Calculated properties

| crystal | space group | method | elastic shear modulus [GPa] | modulus of elasticity in tension [GPa] | observed |
|---|---|---|---|---|---|
| Ta4Nb3W | P4/mmm, #123 | r2SCAN | 48 | 134 | - |
| Ta4Ni2C | Fd-3m, #227 | r2SCAN | 115 | 298 | - |
| Ti3GeN2 | P63/mmc | PBEsol | 127 | 317 | - |
| A15 Mo3Sn | Pm-3n, #223 | PBEsol | 110 | 287 | - |
| Sc2Co5GaB2 | P4/mbm, #127 | r2SCAN | 117 | 290 | - |
| Ba2Pd2Ge | Fdd2, #43 | r²SCAN+rVV10 | 20 | 53 | - |
| Pd2AuSn2 | P3m1, #156 | LDA | 22 | 62 | - |
| CaScSb | I4/mmm, #139 | r²SCAN+rVV10 | 35 | 86 | - |
| VNi4Zn3 | I4/mmm, #139 | r2SCAN | 45 | 123 | - |
| Co2PdPt3 | P4/mmm, #123 | r2SCAN | 93 | 246 | - |
| HfZr2O6 | Pnnm, #58 | r2SCAN | 102 | 264 | - |
| HfAu2Zn | Fm-3m, #225 | r2SCAN | 21 | 61 | - |
| Sc2GeO5 | C2/c, #15 | r²SCAN+rVV10 | 58 | 152 | - |
| Tl2ZnCl8 | C2/m | r²SCAN+rVV10 | 9 | 22 | - |
| TaGe2 | P6222, #180 | r2SCAN | 116 | 282 | - |
| Cs3Tl2I7 | I4/mmm, #139 | r2SCAN | 4 | 12 | - |
| Fe3Pt4Al | Pmmm, #47 | r2SCAN | 81 | 216 | - |
| Hf3CoAl2C | Fd-3m, #227 | r2SCAN | 119 | 289 | - |
| HoMn6Sn4Ge2 | P6/mmm, #191 | r2SCAN | 57 | 132 | - |
| LuCuSn | P63mc | r2SCAN | 61 | 149 | - |
| La3AuSi3 | C2/m | r2SCAN | 47 | 118 | - |
| ZnSnP4O12 | C2/c, #15 | r2SCAN | 20 | 53 | - |
| YGa3 | P63/mmc | r²SCAN+rVV10 | 48 | 120 | - |
| sinoite (Si2ON2) | - | r²SCAN+rVV10 | 101 | 239 | shear modulus = 92 GPa (ceramic, hot-pressed), Young's modulus = 222 GPa (ceramic, hot pressed with 5 wt% MgO, 99% dense) |